Crystal; Symmetry; System; Functional; Remark; Result
SrCu3; P63/mmc, hexagonal; -; PET-MAD-S 1.6 (machine-learned potential); -; lowest optical phonon at the zone centre (negative if imaginary) 40.51 cm⁻¹
Hf2Pt2InSb; I-42d, tetragonal; -; DFT (PBEsol); -; volume 21 Å³/atom
(001)-oriented KNaZnO2 surface; C2/c, monoclinic; slab thickness = 8.9 Å; hybrid DFT (HSE06); -; "mean distance to the nearest neighbour 2.121 Å; distance between the film's outermost nuclei 7.309 Å; shortest distance between two atoms 1.813 Å"
TiRe3Pd10Cu2; Pmmm, orthorhombic; -; BEEF-vdW; doubtful: it includes the strain energy of another functional's geometry; energy of mixing from Ti2Pd5Cu and Re2Pd5Cu in the I4/mmm structure -6.655 meV/atom
(110)-oriented CoNi2Cu2Al5 surface; P4mm, tetragonal; slab thickness = 8.2 Å; hybrid DFT (HSE06); doubtful; work function 4.7 eV
Hf2Ni3CuAl2; P3m1; (11-20) surface, 8.2 Å film; hybrid DFT (HSE06); doubtful: it includes the strain energy of another functional's geometry; surface energy 2.2 J/m2
(0001)-oriented Sc4Co2Au surface; R-3m, rhombohedral; slab thickness = 21.3 Å; hybrid DFT (HSE06); -; density of states within about 0.2 eV of the Fermi level 0.428 states/eV per atom
Zr5P2S4; R-3m, rhombohedral; neutral V_Zr (site 3 of 3), periodic cell with 33 atoms; r2SCAN+D3(BJ); -; density of states within about 0.4 eV of the Fermi level 0.439 states/eV per atom
hexagonal YGaO3; P63cm, hexagonal; S_O (site 3 of 4), 1-in-18 replacement; hybrid DFT (HSE06); -; "lattice constant a 6.189 Å; lattice constant c 11.61 Å; mean distance from the doped site to its nearest neighbour 2.197 Å; change in volume per atom 4.556 %"
(001)-oriented LaAuS2 surface; Pmma, orthorhombic; slab thickness = 17.3 Å; HISS; doubtful: it includes the strain energy of another functional's geometry; surface energy 0.3 J/m2
LiSr3TaO6; R-3c, rhombohedral; -; HSEsol; -; "calculated widest gap near the Fermi level 5.309 eV; calculated gap between filled and empty levels 5.309 eV"
(11-20)-oriented La2CoAlO6 surface; R-3, rhombohedral; slab thickness = 10.7 Å; DFT (PBEsol); -; surface energy 1.5 J/m2
Ga2AlN2P; P63mc, hexagonal; Hg_Ga (3-fold site), with 25% mercury; DFT-LDA; -; density of states within about 0.4 eV of the Fermi level 0.177 states/eV per atom
Mg3VRh4; R-3m; (10-10) surface, 6.2 Å film; HISS; -; density of states within about 0.2 eV of the Fermi level 0.427 states/eV per atom
Zr4PdAg; P4/mmm; neutral Pd-on-Ag antisite, 24-atom cell, from the pure elements; r2SCAN+SOC; doubtful: it includes the strain energy of another functional's geometry; formation energy -1.0 eV
(110)-oriented ordered Cd0.5Zn0.5S surface; Pmn21, orthorhombic; slab thickness = 13.7 Å; Stillinger-Weber (force field); -; surface energy 0.9 J/m2
(100)-oriented Ta3Mo5 surface; I4mm, tetragonal; slab thickness = 11.2 Å; DFT (r2SCAN); -; density of states within about 0.2 eV of the Fermi level 0.677 states/eV per atom
Sc6GaN7; I4/mmm; C substituting for N (site 1 of 4), 14.3% C; DFT-LDA; -; calculated gap between filled and empty levels 0.000 eV
ordered Ba0.5Ca0.5PbSn2O6; P4/mmm, tetragonal; -; SevenNet-0 (machine-learned potential); -; volume 14 Å³/atom
Ca2MgCu3Sn4; C222; Hf substituting for Ca, 1 in 6; r2SCAN+SOC; -; density of states within about 0.4 eV of the Fermi level 0.309 states/eV per atom
(110)-oriented MgPt2Al surface; P4/mmm, tetragonal; slab thickness = 6.1 Å; optB88-vdW; -; work function 4.3 eV
Ti4In9Hg; Pm, monoclinic; distant dopant pair; DFT (r2SCAN); -; shortest distance between the two Hg atoms 4.851 Å
zircon-type hafnium silicate; -; Ru_Hf, 1-in-8 replacement; DFT (PBEsol); -; substitution energy 11.1 eV
(110)-oriented MgPtAs surface; F-43m, cubic; slab thickness = 8.6 Å; vdW-DF-cx; doubtful: it includes the strain energy of another functional's geometry; surface energy 1.1 J/m2